Formula, Space group, Case, Functional, Remark, Result
a-InZnO (In:Zn = 5:1), -, "Zn atom (neighbours O at 1.96 and 1.97 Å; H at 1.64 Å; nearest metal Zn at 2.73 Å; 1.47 Å from the defect) at an O vacancy with one H 2.3 Å away (charge -1; as H on metal; the missing O was bonded to 1 In and 2 Zn; the metals nearest to the vacant site are Zn at 1.5 Å, Zn at 1.6 Å, In at 1.8 Å, In at 3.0 Å and In at 3.7 Å)", r2SCAN, "such values missed their lab check; a learned potential made the glass; it may ionize in a larger cell; metals trap two of the electrons, and in HSE06 such forms are almost never as stable as charge +1", ⁶⁷Zn quadrupole coupling constant (C_Q) 8.5 MHz; EFG asymmetry parameter η 0.82
Co (cobalt), "Fm-3m, No. 225", "free-standing (110) slab, 1.84 nm thick,, 15 atomic layers, 300 K, current along [1-10], by projection on atomic spheres", PBEsol, a lower magnetic state may have been missed, "ballistic conductance projected onto layer 13 from the top, normalized to the total 7.1 %; ballistic conductance projected onto layer 14 from the top, normalized to the total 5.9 %; ballistic conductance projected onto layer 15 from the top, normalized to the total 6.5 %"
zincblende Si0.5Ge0.5, -, "Pd_Si, an ordered alloy, charge -1, spin 1/2, about C1 symmetry, nucleus: Pd with 4 Ge at 2.39 to 2.42 Å, part of the defect and with the most spin", HSE06, not the lowest state that a search found; the ground state is unsure; sensitive to the k-mesh, N↑ − N↓ in the atom's Voronoi cell 0.235 electrons; PAW-sphere p spin population of the atom 0.028 electrons; d-projected spin magnetization within the atom's PAW sphere 0.111 electrons
the reaction IrF6* → IrF5* + F* on Si-terminated IrSi(011) (axes b < a < c) precovered with 7.6 Cl per nm², -, 1.57 nm² cell, r2SCAN+rVV10//rev-vdW-DF2, "the same calculation in rev-vdW-DF2 missed its lab check on clean surfaces' barriers; the barrier may be too high, as the path starts above the reactants' lowest state; the layer rearranges into a higher form than its reference, and a lower one may exist; the saddle is mainly another motion than the bond's breaking", "ETS − EIS, with the adsorbed reactant as initial state 0.30 eV"